First-principles data

## the gas-phase addition MoOCl3 + H2 → MoH(OH)Cl3
transition-state theory with Eckart tunneling on PBE0-D3(BJ)//ωB97X-D3(BJ) results
remark: not checked against measurements; may be far slower at low pressure
base-10 logarithm of the limiting high-pressure rate constant k_∞ in cm³ molecule⁻¹ s⁻¹ at 100 °C: -32.9
base-10 logarithm of the limiting high-pressure rate constant k_∞ in cm³ molecule⁻¹ s⁻¹ at 200 °C: -28.7
base-10 logarithm of the limiting high-pressure rate constant k_∞ in cm³ molecule⁻¹ s⁻¹ at 300 °C: -26.0
base-10 logarithm of the limiting high-pressure rate constant k_∞ in cm³ molecule⁻¹ s⁻¹ at 400 °C: -24.0

## the gas-phase reaction MoF6 + C6H5OH → Mo(OC6H5)F5 + HF, second reactant: a molecular model of a phenolic hydroxyl; surface modeled: an oxidised carbon mask, or a resist
transition-state theory with Eckart tunneling on ωB97M-V//ωB97X-D3(BJ) results
remark: not checked against measurements
base-10 logarithm of the limiting high-pressure rate constant k_∞ in cm³ molecule⁻¹ s⁻¹ at 100 °C: -23.0
base-10 logarithm of the limiting high-pressure rate constant k_∞ in cm³ molecule⁻¹ s⁻¹ at 200 °C: -21.4
base-10 logarithm of the limiting high-pressure rate constant k_∞ in cm³ molecule⁻¹ s⁻¹ at 300 °C: -20.4
base-10 logarithm of the limiting high-pressure rate constant k_∞ in cm³ molecule⁻¹ s⁻¹ at 400 °C: -19.6

## bimolecular gas-phase exchange MoO2Br2 + SiH2I2 → MoO2BrI + SiH2BrI
transition-state theory with Eckart tunneling on CCSD(T)//ωB97X-D3(BJ) results
remark: not checked against measurements; its basis overbinds saddles with such heavy atoms, so the barrier is probably too low
base-10 logarithm of the limiting high-pressure rate constant k_∞ in cm³ molecule⁻¹ s⁻¹ at 100 °C: -28.2
base-10 logarithm of the limiting high-pressure rate constant k_∞ in cm³ molecule⁻¹ s⁻¹ at 200 °C: -25.5
base-10 logarithm of the limiting high-pressure rate constant k_∞ in cm³ molecule⁻¹ s⁻¹ at 300 °C: -23.8
base-10 logarithm of the limiting high-pressure rate constant k_∞ in cm³ molecule⁻¹ s⁻¹ at 400 °C: -22.5

## the gas-phase reaction Ru(EtCp)2 + Si(OH)(NH2)3 → Ru(OSi(NH2)3)(EtCp) + EtCpH, second reactant: a molecular model of a silanol on nitride; surface modeled: silicon nitride; EtCpH: 1-ethylcyclopentadiene
transition-state theory with Eckart tunneling on PBE0-D3(BJ)//ωB97X-D3(BJ) results
remark: not checked against measurements; another of the model's groups binds in the highest saddle, which may lie too low; part of the path wasn't followed, so the barrier may be higher
base-10 logarithm of the limiting high-pressure rate constant k_∞ in cm³ molecule⁻¹ s⁻¹ at 100 °C: -38.7
base-10 logarithm of the limiting high-pressure rate constant k_∞ in cm³ molecule⁻¹ s⁻¹ at 200 °C: -34.0
base-10 logarithm of the limiting high-pressure rate constant k_∞ in cm³ molecule⁻¹ s⁻¹ at 300 °C: -30.9
base-10 logarithm of the limiting high-pressure rate constant k_∞ in cm³ molecule⁻¹ s⁻¹ at 400 °C: -28.7

## gas-phase ligand exchange Rh(acac)(cod) + Al(CH3)3 → Rh(CH3)(cod) + Al(acac)(CH3)2, acac: acetylacetonate, cod: 1,5-cyclooctadiene
transition-state theory with Eckart tunneling on r2SCAN-D4//ωB97X-D3(BJ) results
remark: not checked against measurements; in ωB97M-V at 300 °C it's limited by collisions, so only an upper bound; one step's saddle wasn't found in DFT; overstated, as the saddle lies below the reactants
base-10 logarithm of the limiting high-pressure rate constant k_∞ in cm³ molecule⁻¹ s⁻¹ at 100 °C: -9.5
base-10 logarithm of the limiting high-pressure rate constant k_∞ in cm³ molecule⁻¹ s⁻¹ at 200 °C: -9.5
base-10 logarithm of the limiting high-pressure rate constant k_∞ in cm³ molecule⁻¹ s⁻¹ at 300 °C: -9.8
base-10 logarithm of the limiting high-pressure rate constant k_∞ in cm³ molecule⁻¹ s⁻¹ at 400 °C: -10.6

## oxidative addition Mo(CO)5(g) + CH4(g) → MoH(CH3)(CO)5(g)
transition-state theory with Eckart tunneling on PBE0-D3(BJ)//ωB97X-D3(BJ) results
remark: the same calculation in ωB97M-V missed its lab check on rates; may be far slower at low pressure
base-10 logarithm of the limiting high-pressure rate constant k_∞ in cm³ molecule⁻¹ s⁻¹ at 100 °C: -27.5
base-10 logarithm of the limiting high-pressure rate constant k_∞ in cm³ molecule⁻¹ s⁻¹ at 200 °C: -24.3
base-10 logarithm of the limiting high-pressure rate constant k_∞ in cm³ molecule⁻¹ s⁻¹ at 300 °C: -22.1
base-10 logarithm of the limiting high-pressure rate constant k_∞ in cm³ molecule⁻¹ s⁻¹ at 400 °C: -20.5

## the gas-phase oxidative addition Rh(acac)(CO) + N2H4 → Rh(acac)(NH2)2(CO), acac: acetylacetonate
transition-state theory with Eckart tunneling on r2SCAN-D4//ωB97X-D3(BJ) results
remark: the same calculation in ωB97M-V missed its lab check on rates; spin-contaminated; may be far slower at low pressure
base-10 logarithm of the limiting high-pressure rate constant k_∞ in cm³ molecule⁻¹ s⁻¹ at 100 °C: -13.8
base-10 logarithm of the limiting high-pressure rate constant k_∞ in cm³ molecule⁻¹ s⁻¹ at 200 °C: -13.9
base-10 logarithm of the limiting high-pressure rate constant k_∞ in cm³ molecule⁻¹ s⁻¹ at 300 °C: -14.0
base-10 logarithm of the limiting high-pressure rate constant k_∞ in cm³ molecule⁻¹ s⁻¹ at 400 °C: -13.9

## silylation channel of the gas-phase HfF4 + SiH2Cl2 reaction leading to Hf(SiHCl2)F3 + HF
transition-state theory with Eckart tunneling on PW6B95-D3(BJ)//ωB97X-D3(BJ) results
remark: not checked against measurements
base-10 logarithm of the limiting high-pressure rate constant k_∞ in cm³ molecule⁻¹ s⁻¹ at 100 °C: -41.4
base-10 logarithm of the limiting high-pressure rate constant k_∞ in cm³ molecule⁻¹ s⁻¹ at 200 °C: -35.6
base-10 logarithm of the limiting high-pressure rate constant k_∞ in cm³ molecule⁻¹ s⁻¹ at 300 °C: -31.8
base-10 logarithm of the limiting high-pressure rate constant k_∞ in cm³ molecule⁻¹ s⁻¹ at 400 °C: -29.1

## gas-phase reaction between WO2Cl2 and NH3 yielding the addition product WO(NH2)(OH)Cl2
transition-state theory with Eckart tunneling on PW6B95-D3(BJ)//ωB97X-D3(BJ) results
remark: not checked against measurements; may be far slower at low pressure
base-10 logarithm of the limiting high-pressure rate constant k_∞ in cm³ molecule⁻¹ s⁻¹ at 100 °C: -23.5
base-10 logarithm of the limiting high-pressure rate constant k_∞ in cm³ molecule⁻¹ s⁻¹ at 200 °C: -21.5
base-10 logarithm of the limiting high-pressure rate constant k_∞ in cm³ molecule⁻¹ s⁻¹ at 300 °C: -20.1
base-10 logarithm of the limiting high-pressure rate constant k_∞ in cm³ molecule⁻¹ s⁻¹ at 400 °C: -19.1

## bimolecular gas-phase exchange CrO2Cl2 + Al(CH3)3 → CrO2(CH3)Cl + Al(CH3)2Cl
transition-state theory with Eckart tunneling on PW6B95-D3(BJ)//ωB97X-D3(BJ) results
remark: not checked against measurements
base-10 logarithm of the limiting high-pressure rate constant k_∞ in cm³ molecule⁻¹ s⁻¹ at 100 °C: -15.6
base-10 logarithm of the limiting high-pressure rate constant k_∞ in cm³ molecule⁻¹ s⁻¹ at 200 °C: -15.6
base-10 logarithm of the limiting high-pressure rate constant k_∞ in cm³ molecule⁻¹ s⁻¹ at 300 °C: -15.5
base-10 logarithm of the limiting high-pressure rate constant k_∞ in cm³ molecule⁻¹ s⁻¹ at 400 °C: -15.4

## the gas-phase abstraction SiHCl3 + CH3 → SiHCl2 + CH3Cl
transition-state theory with Eckart tunneling on PW6B95-D3(BJ)//ωB97X-D3(BJ) results
base-10 logarithm of the limiting high-pressure rate constant k_∞ in cm³ molecule⁻¹ s⁻¹ at 100 °C: -29.1
base-10 logarithm of the limiting high-pressure rate constant k_∞ in cm³ molecule⁻¹ s⁻¹ at 200 °C: -25.6
base-10 logarithm of the limiting high-pressure rate constant k_∞ in cm³ molecule⁻¹ s⁻¹ at 300 °C: -23.2
base-10 logarithm of the limiting high-pressure rate constant k_∞ in cm³ molecule⁻¹ s⁻¹ at 400 °C: -21.6

## silylation channel of the gas-phase CrO2Cl2 + Si2H6 reaction leading to CrO2(SiH3)Cl + SiH3Cl
transition-state theory with Eckart tunneling on CCSD(T)//ωB97X-D3(BJ) results
remark: not checked against measurements; its basis overbinds saddles with such heavy atoms, so the barrier is probably too low
base-10 logarithm of the limiting high-pressure rate constant k_∞ in cm³ molecule⁻¹ s⁻¹ at 100 °C: -33.6
base-10 logarithm of the limiting high-pressure rate constant k_∞ in cm³ molecule⁻¹ s⁻¹ at 200 °C: -29.6
base-10 logarithm of the limiting high-pressure rate constant k_∞ in cm³ molecule⁻¹ s⁻¹ at 300 °C: -27.0
base-10 logarithm of the limiting high-pressure rate constant k_∞ in cm³ molecule⁻¹ s⁻¹ at 400 °C: -25.1